Computed values

Calculations on In₂ZrBr₂I₄ (space group C2/m) with DFT (r2SCAN) yield a formation energy from the elements of -1.13 eV/atom. With rVV10, we obtain for RbTaF₆ (space group Cmme) (external pressure of 2.5 GPa) an average volume per atom of 15.1 Å3/atom. Calculations on SrPtH4 (space group Immm) (+1.12% shear strain between [001] and [100]) with revTPSS yield an electron band mass of 0.28 m_0. Calculations on BiInSe₃ (space group R3m) with HSE06+D3 yield an average volume per atom of 27.3 Å3/atom. With TM, we obtain for Zr₄TiTaN₆ (space group Amm2) (remark: doubtful: it includes the strain energy of another functional's geometry) a formation energy from the elements of -1.69 eV/atom. Calculations on In₄Te₂SeS (space group R3m) ((0001) in-plane biaxial strain of +0.75%) with PET-OMat-S+D3(BJ) (machine-learned potential) yield a strain-induced change in total energy of 0.672 meV atom⁻¹ and a half-trace of the in-plane stress tensor (compression negative) of 0.444 GPa. Calculations on Rb2MoOCl5 (space group I4mm) with optB88-vdW yield a net magnetization of 0.11 Bohr magnetons per atom. With r²SCAN-L, we obtain for Y₃Sb₂Bi (space group P3̄m1) a DOS within ~0.4 eV of EF of 0.134 states/eV per atom. Calculations on MgHg₄Zn₂Te₇ (space group Imm2) with MACE-MPA-0 (machine-learned potential) yield a lowest ω_opt(Γ) (< 0 if imaginary) of 19.47 cm-1. Calculations on Cs₂NbO₃F (space group I4mm) with DFT (PBEsol) yield an average volume per atom of 18.1 Å3/atom. With DFT (r2SCAN), we obtain for C₈H₆N₂O₂Te₄ (space group P1̄) (external pressure of 4 GPa) a DOS within ~0.4 eV of EF of 0.048 states/eV per atom. With HSE06+BSE, we obtain for tetragonal SrTiO3 (space group I4/mcm) (+1.5% biaxial strain in the (110) plane) a refractive index n at 589 nm with electron-hole interaction of 2.503. Experimentally, unstrained SrTiO3 (cubic, Pm-3m) has a refractive index of 2.41 (mean index). With optB88-vdW, we obtain for Ag₂NiGeSe₄ (space group Pmn2₁) a calculated band gap Eg of 0.00 eV. Calculations on ordered Cd₀.₆Hg₀.₄Se (space group Imm2) with Stillinger-Weber (force field) yield a bulk modulus of 53 GPa. With DFT (PBEsol), we obtain for RuCo3Ni2 (space group Amm2) a formation energy from the elements of 0.08 eV/atom. With DFT (r2SCAN), we obtain for Hg₂MgSeTe₂ (space group P3m1) an average volume per atom of 32.5 Å3/atom. With r²SCAN+D3(BJ), we obtain for SbSeBr (space group P3m1) (P3m1 chemical order, 38% hetero-pairs) a ρ_calc of 5.175 g/cm^3, an average distance from each atom to its closest neighbor of 2.850 angstrom, a lattice parameter along the a axis of 4.018 angstrom and a length of lattice vector c of 25.76 angstrom. Experiment gives SbSeBr (Pnma) a density of 5.57 g/cm³ (298 K, X-ray). With hybrid DFT (HSE06), we obtain for Ca2ZrS2Se2 (space group I4/mmm) (at 2 GPa) a calculated band gap Eg of 0.47 eV. Calculations on Ge2SnSiO8 (space group Pmmm) with DFT (r2SCAN) yield a shear sound speed (polycrystalline) of 4.817 km s⁻¹ and an elastic Debye temperature θD of 749.0 K. Calculations on PdNi₂InSb (space group P3m1) ((0001) in-plane biaxial strain of +3%, no out-of-plane cell relaxation) with MACE-MPA-0 (machine-learned potential) yield a strain-induced change in total energy of 24.13 meV atom⁻¹ and a half-trace of the in-plane stress tensor (compression negative) of 7.017 GPa. With hybrid DFT (HSE06), we obtain for a freestanding sheet of VBr₃ (same cell size and shape as VCl₃) a net magnetization of 0.50 Bohr magnetons per atom. Calculations on CoAuPd₄Sn₆ (space group P3̄m1) with DFT-LDA (remark: doubtful: it includes the strain energy of another functional's geometry) yield a formation energy from the elements of -0.43 eV/atom. With DFT (PBEsol), we obtain for Sn₄NO (space group I4₁md) a DOS within ~0.4 eV of EF of 0.366 states/eV per atom. With TASK, we obtain for Hg3AsI3 (space group Pm) an orientationally averaged effective hole mass (harmonic average) of 0.143 m_0. With hybrid DFT (HSE06), we obtain for Ba₆TiO₈ (space group Fm3̄m) an average volume per atom of 20.0 Å3/atom. With r²SCAN+rVV10, we obtain for Pd2Se3 (space group R-3m) (at 1 GPa) an average volume per atom of 18.7 Å3/atom. Calculations on Ni₃Fe₃Cu₂ (space group Cmmm) with HSE12s (remark: doubtful: the cell isn't fully relaxed) yield a calculated band gap Eg of 0.00 eV. Calculations on Ba₂SrY₃Ag₃Sn₃ (space group Imm2) ((100) in-plane biaxial strain of -1%) with hybrid DFT (HSE06) yield a DOS within ~0.4 eV of EF of 0.439 states/eV per atom, a strain-induced change in total energy of 1.387 meV atom⁻¹ and a half-trace of the in-plane stress tensor (compression negative) of -0.732 GPa. With DFT (r2SCAN), we obtain for ErTiSi (space group P4/nmm) (remark: doubtful: the run may have ended in a false, metastable or unconverged electronic or spin state) a net magnetization of 1.16 Bohr magnetons per atom. Calculations on InGa₄AlP₆ (space group Pmm2) (+3% strain along [001], no Poisson relaxation) with DFT (r2SCAN) yield an orientationally averaged effective hole mass (harmonic average) of 0.244 m_0, a strain-induced change in total energy of 7.531 meV atom⁻¹ and a uniaxial stress σ (positive in tension) of 3.895 GPa. Calculations on Pb₅GeO₈ (space group P1̄) ((001) in-plane biaxial strain of +1%) with rev-vdW-DF2 (remark: doubtful) yield an orientationally averaged effective hole mass (harmonic average) of 1.790 m_0. With DFT (r2SCAN), we obtain for Ga5As2Sb3 (space group I-4m2) (+2.4% uniaxial strain along [110], other dimensions held) a strain-induced change in total energy of 4.264 meV atom⁻¹ and a uniaxial stress σ (positive in tension) of 2.269 GPa.